First-principles data

compound	case	functional	result
second intermediate in the aqueous cleavage of the B-N bond of B(OH)2-NHBH2 (a cluster model of boron nitride) by HF	3 further explicit waters, etchant at 1 mol/L, associative path; at this point: adduct	ωB97M-V/SMD//B3LYP-D4	Wiberg bond index (WBI) for the B-N bond to the departing group 0.43; IAO charge on the central B atom 0.96 e; IAO partial charge of the leaving nitrogen atom -0.77 e; Wiberg bond order (WBO) of the new boron–fluorine bond 0.73
the second transition state in the aqueous cleavage of the B-N bond of B(OH)2-NHB(NH2)2 (a cluster model of boron nitride) by acid hydrolysis with H3O⁺	3 further explicit waters, etchant at 1 mol/L, associative path; at this point: H transfer	ωB97M-V/SMD//B3LYP-D4	Wiberg bond index (WBI) for the B-N bond to the departing group 0.60; IAO charge on the central B atom 0.90 e; IAO partial charge of the leaving nitrogen atom -0.72 e